Simulation summary

reaction Si2H6* → 2 SiH3* on Si-terminated tetragonal MoSi2(112) precovered with 16.9 Si per nm², 1.24 nm² surface supercell / harmonic transition-state theory on RPBE//rev-vdW-DF2 (remark: the surface itself rearranges; the layer rearranges into a lower form than its reference; the layer has a lower arrangement that the search missed; counts from the reactant's rearranged layer; the reactant is unbound in this method, so this means little) / log₁₀ of the forward rate constant kf (s⁻¹) at 200 °C: 2.3 / log₁₀ of the forward rate constant kf (s⁻¹) at 300 °C: 3.9 / log₁₀ of the forward rate constant kf (s⁻¹) at 400 °C: 5.1